According to DFT-LDA, rutile TiO2 ((110) film at +0.5% biaxial strain, space group Imma, the ideal rutile cell's axes a ≤ b) (remark: the same calculation in r2SCAN+rVV10 missed its lab check; its symmetry isn't settled; r2SCAN+rVV10 missed a lab check of how strain shifts anatase's soft mode; undoped rutile TiO2 comes out much too soft) has a wavenumber of the soft transverse optical phonon polarised along a of 103 cm⁻¹, a soft-mode frequency along the b axis of 103 cm⁻¹, a frequency of the c-polarised soft phonon of 73 cm⁻¹, a proportion of the ionic dielectric response along a arising from the soft phonon of 0.55, a Δε_soft/ε_ion along b of 0.55 and a fraction of the c-axis ionic permittivity due to the soft mode of 0.50.
At the GGA-PBEsol level, perovskite CaTiO3 with 6 La for Ca and 6 Al for Ti in 8 formula units (one quasi-random cell, stress-free, space group Amm2, pseudocubic axes a ≤ b ≤ c) (remark: the same calculation in r2SCAN+rVV10 missed its lab check) shows a wavenumber of the soft transverse optical phonon polarised along a of 159 cm⁻¹, a soft-mode frequency along the b axis of 152 cm⁻¹, a frequency of the c-polarised soft phonon of 152 cm⁻¹, a proportion of the ionic dielectric response along a arising from the soft phonon of 0.53, a Δε_soft/ε_ion along b of 0.29 and a fraction of the c-axis ionic permittivity due to the soft mode of 0.29.
At the GGA-PBEsol level, the anatase polymorph of TiO2 with 1 Sc and 1 V incorporated substitutionally at Ti sites for every 16 formula units (lowest arrangement found, stress-free, space group P1, the ideal anatase cell's axes a ≤ b) (remark: the same calculation in r2SCAN+rVV10 missed its lab check; the cell is polar, so this may be a frozen ferroelectric's response) shows a wavenumber of the soft transverse optical phonon polarised along a of 244 cm⁻¹, a soft-mode frequency along the b axis of 233 cm⁻¹, a frequency of the c-polarised soft phonon of 312 cm⁻¹, a proportion of the ionic dielectric response along a arising from the soft phonon of 0.12, a Δε_soft/ε_ion along b of 0.13 and a fraction of the c-axis ionic permittivity due to the soft mode of 0.13.
According to GGA-PBEsol, CaTiO3 (perovskite) ((110) film clamped to the lattice of SrRuO3, space group Pna21, pseudocubic axes a ≤ b) (remark: the same calculation in r2SCAN+rVV10 missed its lab check; the cell is polar, so this may be a frozen ferroelectric's response; r2SCAN+rVV10 missed a lab check of how strain shifts anatase's soft mode) has a wavenumber of the soft transverse optical phonon polarised along a of 107 cm⁻¹, a soft-mode frequency along the b axis of 107 cm⁻¹, a frequency of the c-polarised soft phonon of 94 cm⁻¹, a proportion of the ionic dielectric response along a arising from the soft phonon of 0.43, a Δε_soft/ε_ion along b of 0.43 and a fraction of the c-axis ionic permittivity due to the soft mode of 0.18.
At the r²SCAN+rVV10 level, SrGeO3 (perovskite) (stress-free, space group Pm-3m, pseudocubic axes a ≤ b ≤ c) (remark: this method missed its lab check; its symmetry isn't settled) shows a wavenumber of the soft transverse optical phonon polarised along a of 183 cm⁻¹, a soft-mode frequency along the b axis of 183 cm⁻¹ and a frequency of the c-polarised soft phonon of 183 cm⁻¹.
At the r²SCAN+rVV10 level, anatase TiO2 with 2 Sr for Ti and 2 O vacancies in 8 formula units (lowest arrangement found, stress-free, space group P-1, the ideal anatase cell's axes a ≤ b) (remark: this method missed its lab check; the anatase cell is probably only metastable; the anatase cell is partly reconstructed) shows a wavenumber of the soft transverse optical phonon polarised along a of 431 cm⁻¹, a soft-mode frequency along the b axis of 137 cm⁻¹, a frequency of the c-polarised soft phonon of 229 cm⁻¹, a proportion of the ionic dielectric response along a arising from the soft phonon of 0.18, a Δε_soft/ε_ion along b of 0.12 and a fraction of the c-axis ionic permittivity due to the soft mode of 0.17.
According to r²SCAN+rVV10, the Ruddlesden-Popper form of Sr3Ti2O7 (stress-free, space group I4/mmm, the ideal Ruddlesden-Popper cell's axes a ≤ b) (remark: this method missed its lab check) has a wavenumber of the soft transverse optical phonon polarised along a of 102 cm⁻¹, a soft-mode frequency along the b axis of 102 cm⁻¹, a frequency of the c-polarised soft phonon of 199 cm⁻¹, a proportion of the ionic dielectric response along a arising from the soft phonon of 0.14, a Δε_soft/ε_ion along b of 0.14 and a fraction of the c-axis ionic permittivity due to the soft mode of 0.31.
According to r²SCAN+rVV10, B1 MgO with 1 substitutional Be on the Mg sublattice per 16-formula-unit supercell ((111) film at -1% biaxial strain, space group Cm, pseudocubic axes a ≤ b ≤ c) (remark: this method missed its lab check; r2SCAN+rVV10 missed a lab check of how strain shifts anatase's soft mode) has a wavenumber of the soft transverse optical phonon polarised along a of 418 cm⁻¹, a soft-mode frequency along the b axis of 418 cm⁻¹, a frequency of the c-polarised soft phonon of 376 cm⁻¹, a proportion of the ionic dielectric response along a arising from the soft phonon of 0.13, a Δε_soft/ε_ion along b of 0.13 and a fraction of the c-axis ionic permittivity due to the soft mode of 0.12.
According to r²SCAN+rVV10, perovskite (SrTiO3)_8 containing 1 Ti-site Mg and 2 Sr-site La (lowest arrangement found, stress-free, space group P1, pseudocubic axes a ≤ b ≤ c) (remark: this method missed its lab check; functionals disagree on how polar it is; the cell is polar, so this may be a frozen ferroelectric's response; omits the quantum motion that keeps real SrTiO3 non-polar) has a wavenumber of the soft transverse optical phonon polarised along a of 78 cm⁻¹, a soft-mode frequency along the b axis of 44 cm⁻¹, a frequency of the c-polarised soft phonon of 44 cm⁻¹, a proportion of the ionic dielectric response along a arising from the soft phonon of 0.76, a Δε_soft/ε_ion along b of 0.16 and a fraction of the c-axis ionic permittivity due to the soft mode of 0.17.
At the GGA-PBEsol level, (Sc, Li) co-doped rutile TiO2 (2 Ti-site Sc and 2 interstitial Li in 8 f.u.) (lowest arrangement found, stress-free, space group C2, the ideal rutile cell's axes a ≤ b) (remark: the same calculation in r2SCAN+rVV10 missed its lab check; the cell is polar, so this may be a frozen ferroelectric's response; undoped rutile TiO2 comes out much too soft) shows a wavenumber of the soft transverse optical phonon polarised along a of 172 cm⁻¹, a soft-mode frequency along the b axis of 197 cm⁻¹, a frequency of the c-polarised soft phonon of 78 cm⁻¹, a proportion of the ionic dielectric response along a arising from the soft phonon of 0.24, a Δε_soft/ε_ion along b of 0.66 and a fraction of the c-axis ionic permittivity due to the soft mode of 0.23.
According to GGA-PBEsol, rutile-type TiO2 with 2 substitutional Dy on the Ti sublattice and 1 vacancy on the O sublattice per 8-formula-unit cell (lowest arrangement found, stress-free, space group Imm2, the ideal rutile cell's axes a ≤ b) (remark: the same calculation in r2SCAN+rVV10 missed its lab check; undoped rutile TiO2 comes out much too soft) has a wavenumber of the soft transverse optical phonon polarised along a of 242 cm⁻¹, a soft-mode frequency along the b axis of 242 cm⁻¹, a frequency of the c-polarised soft phonon of 109 cm⁻¹, a proportion of the ionic dielectric response along a arising from the soft phonon of 0.31, a Δε_soft/ε_ion along b of 0.31 and a fraction of the c-axis ionic permittivity due to the soft mode of 0.29.
According to DFT-LDA, SrHfO3 (perovskite) ((001) film at +1% biaxial strain, space group Pnma, pseudocubic axes a ≤ b) (remark: the same calculation in r2SCAN+rVV10 missed its lab check; r2SCAN+rVV10 missed a lab check of how strain shifts anatase's soft mode) has a wavenumber of the soft transverse optical phonon polarised along a of 133 cm⁻¹, a soft-mode frequency along the b axis of 133 cm⁻¹, a frequency of the c-polarised soft phonon of 125 cm⁻¹, a proportion of the ionic dielectric response along a arising from the soft phonon of 0.15, a Δε_soft/ε_ion along b of 0.15 and a fraction of the c-axis ionic permittivity due to the soft mode of 0.27.
At the r²SCAN+rVV10 level, perovskite (SrTiO3)_4 containing 1 Ti-site Zn and 2 Sr-site La (lowest arrangement found, stress-free, space group P1, pseudocubic axes a ≤ b ≤ c) (remark: this method missed its lab check; the cell is polar, so this may be a frozen ferroelectric's response; omits the quantum motion that keeps real SrTiO3 non-polar) shows a wavenumber of the soft transverse optical phonon polarised along a of 90 cm⁻¹, a soft-mode frequency along the b axis of 141 cm⁻¹, a frequency of the c-polarised soft phonon of 145 cm⁻¹, a proportion of the ionic dielectric response along a arising from the soft phonon of 0.47, a Δε_soft/ε_ion along b of 0.24 and a fraction of the c-axis ionic permittivity due to the soft mode of 0.39.
According to DFT-LDA, (Ga + Ta)-doped rutile TiO2 (8-f.u. cell, Ti sites substituted with 3 Ga and 3 Ta) (one quasi-random cell, stress-free, space group Imm2, the ideal rutile cell's axes a ≤ b) (remark: the same calculation in r2SCAN+rVV10 missed its lab check; undoped rutile TiO2 comes out much too soft) has a wavenumber of the soft transverse optical phonon polarised along a of 65 cm⁻¹, a soft-mode frequency along the b axis of 65 cm⁻¹, a frequency of the c-polarised soft phonon of 295 cm⁻¹, a proportion of the ionic dielectric response along a arising from the soft phonon of 0.14, a Δε_soft/ε_ion along b of 0.14 and a fraction of the c-axis ionic permittivity due to the soft mode of 0.82.
At the r²SCAN+rVV10 level, rutile-type TiO2 with 2 substitutional Al on the Ti sublattice and 1 vacancy on the O sublattice per 8-formula-unit cell (lowest arrangement found, (110) film clamped to the lattice of RuO2, space group Cm, the ideal rutile cell's axes a ≤ b) (remark: this method missed its lab check; the cell is polar, so this may be a frozen ferroelectric's response; r2SCAN+rVV10 missed a lab check of how strain shifts anatase's soft mode; undoped rutile TiO2 comes out much too soft) shows a wavenumber of the soft transverse optical phonon polarised along a of 257 cm⁻¹, a soft-mode frequency along the b axis of 257 cm⁻¹, a frequency of the c-polarised soft phonon of 135 cm⁻¹, a proportion of the ionic dielectric response along a arising from the soft phonon of 0.19, a Δε_soft/ε_ion along b of 0.19 and a fraction of the c-axis ionic permittivity due to the soft mode of 0.22.
At the DFT-LDA level, rutile-type TiO2 with 1 substitutional Ba on the Ti sublattice and 1 vacancy on the O sublattice per 16-formula-unit cell (lowest arrangement found, stress-free, space group P1, the ideal rutile cell's axes a ≤ b) (remark: the same calculation in r2SCAN+rVV10 missed its lab check; the rutile cell is partly reconstructed; the rutile cell can't hold a distortion that may lower it; the cell is polar, so this may be a frozen ferroelectric's response; undoped rutile TiO2 comes out much too soft) shows a wavenumber of the soft transverse optical phonon polarised along a of 163 cm⁻¹, a soft-mode frequency along the b axis of 174 cm⁻¹, a frequency of the c-polarised soft phonon of 208 cm⁻¹, a proportion of the ionic dielectric response along a arising from the soft phonon of 0.11, a Δε_soft/ε_ion along b of 0.08 and a fraction of the c-axis ionic permittivity due to the soft mode of 0.19.